Calculated properties

crystal; system; functional; remark; shortest edge of the pseudocubic cell [Å]; middle edge of the pseudocubic cell [Å]; longest edge of the pseudocubic cell [Å]
Ca-doped, O-deficient tetragonal Hf0.5Zr0.5O2 (P42/nmc) with Ca on 6.25% of cation sites and compensating vacancies on 3.12% of O sites; epitaxially strained to the (001) plane of the polar phase at -2% biaxial strain, in its own lowest-energy orientation, single Hf15Zr15Ca2O62 SQS; r2SCAN+rVV10; "not checked against measurements; the tetragonal cell is distorted, and is tetragonal only on average"; 4.944; 5.152; 5.191
HfO2 (polar orthorhombic Pca2₁) doped with Ba on 3.12% of the cation sublattice and charge-balanced by vacancies on 1.56% of O sites; epitaxially strained to the (111) plane of the polar phase at -1% biaxial strain, in its own lowest-energy orientation, single Hf31BaO63 SQS; r2SCAN+rVV10; not checked against measurements; 5.000; 5.049; 5.230
sub-stoichiometric tetragonal HfO2 (P42/nmc) with 3.12% uncompensated vacancies on O sites; coherent with the polar phase's (001) plane at 0% biaxial strain, in its own energetically preferred orientation, Hf32O62 simulation cell; DFT-PBEsol; "not checked against measurements; the tetragonal cell has distorted in this method"; 5.014; 5.074; 5.227
gadolinium and niobium co-doped ZrO2, antipolar orthorhombic phase (Pbca), at 12.5% and 12.5% of cation sites, respectively; zero pressure, one Zr24Gd4Nb4O64 SQS; r2SCAN+rVV10; not checked against measurements; 5.056; 5.111; 5.274
monoclinic HfO2, space group P21/c, with Te substituted on 6.25% of the cation sublattice; zero pressure, one Hf30Te2O64 SQS; DFT-HSE06; not checked against measurements; 5.148; 5.180; 5.330
tetragonal (P42/nmc) HfO2 with Y on 12.5% of the cation sites, Si on 6.25% of the cation sites and compensating vacancies on 3.12% of the O sites; stress-free, one quasi-random Hf26Y4Si2O62 cell; DFT (LDA); not checked against measurements; 5.038; 5.066; 5.069
monoclinic (P21/c) HfO2 with Gd on 3.12% and Sc on 3.12% of cation sites and compensating vacancies on 1.56% of O sites; zero pressure, one Hf30GdScO63 SQS; DFT-HSE06; not checked against measurements; 5.144; 5.187; 5.304
monoclinic (P21/c) ZrO2 with Si on 6.25% of the cation sites; clamped to the polar phase's (001) plane at +3% biaxial strain, in its own lowest orientation, one quasi-random Zr30Si2O64 cell; r2SCAN+rVV10; not checked against measurements; 5.118; 5.200; 5.465
La-doped monoclinic ZrO2 (P21/c) with 6.25% of cation sites doped, charge-compensating O vacancies on 1.56% of O sites and uncompensated O vacancies on a further 1.56%; zero pressure, one Zr30La2O62 SQS; DFT (LDA); not checked against measurements; 5.095; 5.210; 5.246
non-polar orthorhombic HfO2 (space group Pbcn) doped with 3.12 cat.% Sr and charge-balanced by oxygen vacancies on 1.56% of oxygen sites; zero pressure, one Hf31SrO63 SQS; r2SCAN+rVV10; not checked against measurements; 4.935; 5.205; 5.670
polar o-ZrO2 with 6.25% of the cations replaced by Ce; epitaxially strained to the (001) plane of the polar phase at -1% biaxial strain, in its own lowest-energy orientation, single Zr30Ce2O64 SQS; DFT (LDA); not checked against measurements; 4.993; 5.097; 5.177
monoclinic (P21/c) HfO2 with Lu on 3.12% of the cation sites and Ta on 3.12% of the cation sites; stress-free, one quasi-random Hf30LuTaO64 cell; DFT (LDA); not checked against measurements; 5.050; 5.143; 5.214